Computed values

## TiMo2S3Se3 (Cm), sheet, 1 layer
HSE06+D3 results
remark: doubtful
E_vac − E_CBM: 5.44 eV

## InRhF₆ (C2/m), freestanding sheet, layer count 3
rVV10 results
E_vac − E_CBM: 6.18 eV

## BaCaHgBi₂(0 1 0) surface (Cmc2₁), 9.3 Å thin film
r2SCAN results
E_vac − E_CBM: 2.06 eV

## InGaSSe(1 0 0) surface (Pmn2₁), 5.8 Å thin film
HSE06+D3(BJ) results
E_vac − E_CBM: 4.62 eV

## In2Al2BAs5 (R3m), (11-20) surface, 6.0 Å film
TM results
E_vac − E_CBM: 4.52 eV

## SrBiO₃(112̄0) surface (R3̄), 6.1 Å thin film
PBEsol results
E_vac − E_CBM: 4.28 eV

## Sr2LuNbO6 (P21/c), (010) surface, 5.8 Å film
PBEsol results
E_vac − E_CBM: 1.73 eV

## Cd5S4Se (R-3m), (11-20) surface, 3.8 Å film
vdW-DF results
E_vac − E_CBM: 4.23 eV

## SrTeO₄(1 0 0) surface (Pbcn), 8.4 Å thin film
HSE06 results
E_vac − E_CBM: 4.35 eV

## InGa₂AlS₆(0 0 1) surface (C2/c), 6.2 Å thin film
r2SCAN+SOC results
E_vac − E_CBM: 4.19 eV

## AsP₅ (Cm), freestanding sheet, 1-layer-thick film
r2SCAN+rVV10 results
remark: doubtful
E_vac − E_CBM: 4.14 eV

## CsErS₂(112̄0) surface (R3̄m), 8.1 Å thin film
PBEsol results
remark: doubtful: the run may have ended in a false, metastable or unconverged electronic or spin state
E_vac − E_CBM: 4.08 eV

## BaSiF₆(112̄0) surface (R3̄m), 14.4 Å thin film
HSE06 results
E_vac − E_CBM: 1.10 eV

## ferruccite (NaBF₄) (Cmcm), (1 0 0) slab, 10.2 Å thin film
PBEsol results
E_vac − E_CBM: 1.60 eV

## SrSnS₂(0 1 0) surface (Cm), 8.8 Å thin film
TASK results
E_vac − E_CBM: 1.76 eV

## Ag₂GeS₂Se(1 1 0) surface (Cmc2₁), 18.0 Å thin film
HSE12s results
E_vac − E_CBM: 4.44 eV

## Rb₂NiH₄(1 0 0) surface (I4/mmm), 11.7 Å thin film
GAM results
E_vac − E_CBM: 1.94 eV

## TlInF₃(0 1 0) surface (C2/m), 8.7 Å thin film
PBEsol results
E_vac − E_CBM: 3.48 eV

## Rb₂CaBr₄(0 0 1) surface (C2/m), 8.1 Å thin film
r2SCAN results
E_vac − E_CBM: 1.05 eV

## ScAsSe(0 0 1) surface (Pnma), 13.6 Å thin film
PBEsol results
E_vac − E_CBM: 4.27 eV

## Sb2STe2, sheet
HSE06 results
remark: doubtful
E_vac − E_CBM: 4.39 eV

## Ga₂AlSb₃(101̄0) surface (P6₃mc), 3.7 Å thin film
HSE06 results
E_vac − E_CBM: 3.51 eV

## RbNaMgO₂(0 0 1) surface (C2/c), 9.3 Å thin film
LDA results
E_vac − E_CBM: 2.13 eV

## InGa₂Te₃ (C2/m), freestanding sheet, layer count 2
rev-vdW-DF2 results
E_vac − E_CBM: 4.10 eV

## Cs₂LaAgI₆, (101̄0)-oriented film, thickness of about 7 Å, with substitution of the outermost I by Br
HSEsol results
E_vac − E_CBM: 2.01 eV

## KNa₂VSe₄, (100)-oriented film, film thickness ~11 Å, plane indexed on the ordered lattice, Te replacing the outermost Se atoms
MS1 results
E_vac − E_CBM: 4.59 eV

## Cu₂SnS₃, (010)-oriented film, thickness t ≈ 11 Å (ordered-cell indices)
HSE06 results
remark: doubtful
E_vac − E_CBM: 4.49 eV

## Cs₂NaTiF₆(1 1 0) surface (Fm3̄m), 9.3 Å thin film
PBEsol results
E_vac − E_CBM: 1.99 eV

## GeSi₃(0 0 1) surface (Pmmn), 21.9 Å film with H-terminated surfaces
PBEsol results
E_vac − E_CBM: 3.97 eV

## Ag₂GeS₃(0 1 0) surface (Cc), 18.1 Å thin film
r2SCAN results
E_vac − E_CBM: 4.74 eV

## IrSnS4 (P2/m), sheet, 2 layers
r2SCAN+D3(BJ) results
E_vac − E_CBM: 5.32 eV

## Hg₂Zn₂STe₃(0 1 0) surface (Cm), 10.8 Å thin film
LDA results
E_vac − E_CBM: 4.61 eV